Simulation summary

Cs2BaPbCl6 (space group P21/c) by r²SCAN+rVV10 -> modulus of elasticity in shear 6 GPa, E-modulus 17 GPa
CuPt-ordered In0.5Ga0.5Sb by HSEsol -> calculated minimum direct energy gap 0.19 eV, D_calc 5.74 g/cm^3, E_compound − E_competing phases 24 meV per atom [expt.: In0.5Ga0.5Sb (alloy, F-43m): band gap 0.34 eV]
cubic Ag1 Li2 P1 (space group F-43m), temperature: 300 by Boltzmann equation in PET-MAD, on a structure that the potential relaxed and DFT didn't -> average phonon linewidth as a percentage of frequency at 300 K from a BTE calculation with a machine learning potential (MLP) 17.77 %
hcp Hf (space group P6_3/mmc) by Eliashberg theory (on r²SCAN's linear response, with PBEsol's spin-orbit correction) -> r2SCAN λ⟨ω²⟩ with spin-orbit correction where applied 59 meV², α²F-weighted log-average phonon energy from r2SCAN, including any correction for SOC 11.1 meV
rhombohedral Pt3 S2 Sn2 (space group R-3m) by DFT-r2SCAN -> magnetic moment per atom 0.00 Bohr magnetons per atom
tetragonal Cd1 Cs4 Hg1 Sn2(112) slab (space group P4_2/m) by r²SCAN+rVV10 (remark: may be polar) -> E_surf 0.36 J/m^2
orthorhombic La2 N3 Ru1 (space group Immm) by r²SCAN+rVV10 -> heat of formation -1.17 eV/atom
cubic Ac1 Al2 La1 O6 (space group Fm-3m) by DFT-r2SCAN -> calculated minimum direct energy gap 4.32 eV, calculated band gap with SOC 4.19 eV
cubic F3 N1 (space group Pa-3) by r²SCAN+rVV10 -> V/N 13.7 Å³/atom
triclinic O8 Si1 Te2 (space group P-1) by DFT-HSE06 -> heat of formation -1.35 eV/atom
sulvanite-type Cu3NbTe4 by DFT-HSE06 -> V/N 27.3 Å³/atom
trigonal C1 Mo1 N1 Ta1 (space group P3m1) by DFT-r2SCAN -> modulus of elasticity in shear 243 GPa, E-modulus 594 GPa
Mg2Zr2WO6(BO3)2 (space group C2) by DFT-r2SCAN -> V/N 10.7 Å³/atom
rhombohedral Ba4 Bi3 Hg1 O12 (space group R-3c) by DFT-PBEsol -> magnetic moment per atom 0.00 Bohr magnetons per atom
monoclinic B2 O7 Si2 (space group Cm) by DFT-HSE06 -> calculated Eg 7.41 eV
hexagonal Fe2 Ge3 Mn3 (space group P6_3/mcm) by DFT-r2SCAN -> maximum local magnetic moment 3.47 μ_B, saturation magnetisation μ_0M_s 1.55 T, absolute spin polarisation at the Fermi level 32 %, energy change from FM to the most stable non-FM ordering 33 meV per magnetic atom
monoclinic As3 Cd2 P1 Si2 (space group C2) by DFT-r2SCAN -> heat of formation -0.22 eV/atom
Cs2Te2S (space group Cc) by r²SCAN+rVV10 -> D_calc 4.56 g/cm^3, E_compound − E_competing phases 21 meV per atom, crystal binding energy relative to isolated atoms 2.89 eV/atom
monoclinic As2 Zn1(111) slab (space group C2/c) by DFT-r2SCAN -> ionisation energy 4.50 eV
orthorhombic Ag1 Gd1 O3 (space group Pbcm) by DFT-HSE06 -> calculated Eg 2.88 eV
monoclinic Ca5 P8 (space group C2/m) by DFT-r2SCAN -> V/N 22.5 Å³/atom
hexagonal C3 Nb1 Zr2 (space group P6_3/mmc) by DFT-PBEsol -> compression modulus 262 GPa
trigonal Fe2 H13 Mn5 (space group P-31c) by r²SCAN+DMFT at 600 K with a fixed double counting, paramagnetic, with an assumed rate for phonons -> dc resistivity ρ at T = 600 K (DMFT) 907 μΩ·cm, DMFT thermopower in the paramagnetic state at 600 K -119 uV/K
hexagonal Ba1 Ga2 Te4 Y4 (space group P6_3/mmc) by DFT-r2SCAN -> D_calc 5.99 g/cm^3, E_compound − E_competing phases 68 meV per atom, crystal binding energy relative to isolated atoms 4.45 eV/atom, density of states at the Fermi level 0.32 per eV per atom
monoclinic Bi1 Rh6 Sn5 (space group P2_1/m) by DFT-r2SCAN -> heat of formation -0.44 eV/atom
Mg2ReC2 (space group Pnma), (010) surface by DFT-r2SCAN -> E_surf 0.99 J/m^2
tetragonal Be1 Cu1 O2 (space group P4_2/mmc) by r²SCAN+U -> V/N 8.7 Å³/atom
ScB12 (space group Fm-3m) by r²SCAN, harmonic -> lowest zone-centre optical mode frequency calculated with r2SCAN (negative if imaginary) -52 cm-1, ω_max(Γ) (r2SCAN, no LO-TO splitting) 1109 cm-1, softest cell-doubling zone-boundary phonon in r2SCAN (imaginary frequencies given as negative) 108 cm-1, highest phonon frequency calculated with r2SCAN 1109 cm-1
monoclinic Ba2 Ga1 N1 O2 (space group C2/c) by Meep, on r²SCAN with the gap of HSE06 -> wire-grid polarizer extinction ratio at 193 nm 30.6 dB, wire-grid polarizer transmittance at 193 nm 28 %
Ti3MoC4 (space group R-3m), spin-orbit: if heavy by DFT-r2SCAN -> phonon-limited resistivity at 300 K along the most conductive direction (r2SCAN, with any spin-orbit correction) 35.44 μΩ·cm, ρ_max/ρ_min over directions (r2SCAN, SOC-corrected where applicable) 8.76, Ziman resistivity ρe-ph at T = 77 K (r²SCAN plus SOC correction, if any) 2.53 μΩ·cm, temperature coefficient of resistivity (TCR) due to electron-phonon scattering at 300 K 0.523 % per K, electron Drude lifetime τD at T = 300 K from r2SCAN, with spin–orbit correction if any 29.3 fs, bare plasma frequency from the r2SCAN functional, after any correction for spin-orbit effects 1.82 eV
tetragonal O6 Pb1 Sn2(110) slab (space group P4_2/mnm) by DFT-r2SCAN -> ionisation energy 7.55 eV
monoclinic Ga2 Mg2 Sb2 Se1 Te1(001) slab (space group Pm) by r²SCAN+rVV10 -> E_surf 0.50 J/m^2